Compound; Symmetry; Functional; Remark; Excess enthalpy over a mechanical mixture of I4/mmm NbTiGe and I4/mmm ZrTiGe [meV per atom]
Ge₄NbTi₄Zr₃; Amm2, #38; HISS; doubtful: this method may have relaxed the cell to another structure than the given one; 3.816